At the HSE level, WPdPt [Cmcm, No. 63] shows a mean atomic volume of 14.8 Å³/atom.
At the GGA-PBEsol level, hafnium diphosphide [P6/mmm, No. 191] shows a mean atomic volume of 15.7 Å³/atom.
At the GGA-PBEsol level, Sc3C2 [P-3m1, No. 164] (at 15 GPa) shows a mean atomic volume of 12.9 Å³/atom.
At the PET-OMat-S (machine-learned potential) level, Al2NP [P3m1, No. 156] shows a mean atomic volume of 15.3 Å³/atom.
According to HSE, CsLiO2Cl [Cm, No. 8] has a mean atomic volume of 24.3 Å³/atom.
At the HSE level, MgScZr [P3m1, No. 156] shows a mean atomic volume of 23.9 Å³/atom.
At the WC level, BaSr2O3 [Immm, No. 71] shows a mean atomic volume of 18.9 Å³/atom.
According to r2SCAN+rVV10, CoPdNi2 [P4/mmm, No. 123] has a mean atomic volume of 11.8 Å³/atom.
At the LAK level, TiMoInC [P63mc, No. 186] shows a mean atomic volume of 15.2 Å³/atom.
At the optPBE-vdW level, Mg2BeHgZn2Te3S3 [P1] shows a mean atomic volume of 25.8 Å³/atom.
According to r2SCAN+rVV10, Sr3Al [P4/mmm, No. 123] has a mean atomic volume of 42.6 Å³/atom.
At the HSE level, FeNi7 [Fm-3m, No. 225] (remark: doubtful: the cell isn't fully relaxed) shows a mean atomic volume of 11.1 Å³/atom.
According to optPBE-vdW, HfPdNi [I4mm] has a mean atomic volume of 15.9 Å³/atom.
According to HSE12s, Cd3Pt4Zn [I4/mmm, No. 139] has a mean atomic volume of 16.4 Å³/atom.
At the PET-OMat-S (machine-learned potential) level, Mn3AsTe4 [I-42m] (remark: not the ground state) shows a mean atomic volume of 32.1 Å³/atom.
According to GGA-PBEsol, Ni2Cu2Al [I4/mmm] (-1% biaxial strain in the (001) plane) has a mean atomic volume of 11.2 Å³/atom.
According to r2SCAN+D3(BJ)-ATM, YFI2 [P63/mmc] (+1.5% biaxial strain in the (11-20) plane) has a mean atomic volume of 29.0 Å³/atom.
At the HSE level, ZrOSe [P4/nmm, No. 129] shows a mean atomic volume of 14.8 Å³/atom.
At the MS-B86bl level, Y3C2 [P-3m1, No. 164] shows a mean atomic volume of 21.4 Å³/atom.
At the r2SCAN+SOC level, TaNb5S6 [P-31m, No. 162] shows a mean atomic volume of 15.5 Å³/atom.
At the Stillinger-Weber (force field) level, Hg2Zn2Se3Te [Cm, No. 8] shows a mean atomic volume of 26.8 Å³/atom.
According to r²SCAN, HfVInC [P-3m1, No. 164] has a mean atomic volume of 15.5 Å³/atom.
At the GGA-PBEsol level, AuIrS2 [R-3m, No. 166] shows a mean atomic volume of 18.9 Å³/atom.
According to HSE, NbPdGa [P63/mmc, No. 194] has a mean atomic volume of 15.6 Å³/atom.
According to PET-MAD-S 1.6 (machine-learned potential), KAlSeTe [I212121, No. 24] has a mean atomic volume of 32.8 Å³/atom.
According to rMS-RPBEl, RbSnAs [R3m] has a mean atomic volume of 35.5 Å³/atom.
According to HSE06+D3(BJ), InSe [C2/m] has a mean atomic volume of 27.7 Å³/atom.
At the SevenNet-0 (machine-learned potential) level, Mo6B3C [Amm2] (-1.5% biaxial strain in the (001) plane) shows a mean atomic volume of 11.4 Å³/atom.
At the r²SCAN level, Ba2TiPbO6 [Fm-3m, No. 225] shows a mean atomic volume of 14.1 Å³/atom.
At the r2SCAN+rVV10+SOC level, W3Ta [Pmm2, No. 25] shows a mean atomic volume of 16.5 Å³/atom.
At the LDA level, In3Ga5Se5S3 [P3m1, No. 156] shows a mean atomic volume of 23.9 Å³/atom.
According to AM05, BaLaNi2P2 [P-3m1] has a mean atomic volume of 19.9 Å³/atom.